gaseous CFBr2I, name: dibromofluoroiodomethane by G0W0@ωB97X-D3(BJ)//ωB97X-D3(BJ) (remark: not checked against measurements) => negative of the energy of occupied level 11 relative to vacuum, counted from the highest, degenerate levels grouped 21.0 eV, negative of the energy of occupied level 12 relative to vacuum, counted from the highest, degenerate levels grouped 22.8 eV, negative of the energy of occupied level 13 relative to vacuum, counted from the highest, degenerate levels grouped 25.1 eV, negative of the energy of occupied level 14 relative to vacuum, counted from the highest, degenerate levels grouped 26.8 eV, negative of the energy of occupied level 15 relative to vacuum, counted from the highest, degenerate levels grouped 39.1 eV
gaseous SeH(iPr), name: hydrido(isopropyl)selenium by G0W0@ωB97X-D3(BJ)//ωB97X-D3(BJ) (remark: not checked against measurements) => negative of the energy of occupied level 11 relative to vacuum, counted from the highest, degenerate levels grouped 22.4 eV, negative of the energy of occupied level 12 relative to vacuum, counted from the highest, degenerate levels grouped 25.6 eV
gaseous BH2(NEtMe), name: (ethylmethylamino)borane by G0W0@ωB97X-D3(BJ)//ωB97X-D3(BJ) (remark: not checked against measurements) => negative of the energy of occupied level 11 relative to vacuum, counted from the highest, degenerate levels grouped 20.3 eV, negative of the energy of occupied level 12 relative to vacuum, counted from the highest, degenerate levels grouped 22.4 eV, negative of the energy of occupied level 13 relative to vacuum, counted from the highest, degenerate levels grouped 24.3 eV, negative of the energy of occupied level 14 relative to vacuum, counted from the highest, degenerate levels grouped 28.4 eV
gaseous CF2I2, name: difluorodiiodomethane by G0W0@ωB97X-D3(BJ)//ωB97X-D3(BJ) (remark: not checked against measurements) => negative of the energy of occupied level 11 relative to vacuum, counted from the highest, degenerate levels grouped 21.6 eV, negative of the energy of occupied level 12 relative to vacuum, counted from the highest, degenerate levels grouped 22.4 eV, negative of the energy of occupied level 13 relative to vacuum, counted from the highest, degenerate levels grouped 24.3 eV, negative of the energy of occupied level 14 relative to vacuum, counted from the highest, degenerate levels grouped 38.3 eV, negative of the energy of occupied level 15 relative to vacuum, counted from the highest, degenerate levels grouped 40.1 eV